Computed values

Crystal & Space group & System & Functional & Result & expt. \\
\hline
AgAuO·H$_{2}$O & P2$_{1}$ & - & r2SCAN+rVV10 & volume 11.6 Å³/atom & - \\
Ca$_{3}$O$_{2}$ & P$\bar{3}$ & - & DFT (r2SCAN) & density 2.61 g/cm³; energy above competing phases 41 meV/atom; cohesive energy 4.92 eV/atom; states at Fermi level 0.20 per eV per atom & - \\
MoMnLiO$_{4}$F & Cc & - & DFT (r2SCAN) & largest atomic moment 4.09 μB; magnetisation 0.00 T; lead of parallel spins over the best other order -36 meV per magnetic atom & - \\
Zr$_{2}$GeN$_{4}$ & P$\bar{4}$m2 & - & DFT (r2SCAN) & formation energy -1.16 eV/atom & - \\
SnMgP$_{2}$ & P2$_{1}$/c & - & hybrid DFT (HSE06) & calculated band gap 1.64 eV & - \\
SnGe & C2/m & (0 0 1) surface plane & DFT (r2SCAN) & surface energy 0.88 J/m2 & - \\
BiGeSe$_{4}$ & C2/c & - & r2SCAN+rVV10 & density 5.43 g/cm³; energy above competing phases 58 meV/atom; cohesive energy 3.18 eV/atom & - \\
SnO$_{6}$N$_{2}$ & P2$_{1}$ & - & r2SCAN+rVV10 & density 3.53 g/cm³; energy above competing phases 58 meV/atom; cohesive energy 4.10 eV/atom & - \\
TiHf$_{3}$C$_{4}$ & Pm$\bar{3}$m & - & DFT (r2SCAN) & formation energy -1.01 eV/atom & - \\
RbKAgO$_{4}$N & P2 & - & hybrid DFT (HSE06) & calculated band gap 2.27 eV & - \\
GaTiSbO6 & P212121 & - & r2SCAN+rVV10 & volume 10.6 Å³/atom & - \\
Sn$_{3}$Ca & Pm$\bar{3}$m & - & DFT (r2SCAN) & density 6.18 g/cm³; energy above competing phases 53 meV/atom; cohesive energy 3.32 eV/atom; states at Fermi level 0.24 per eV per atom & density 5.989 g/cm³ (298 K) \\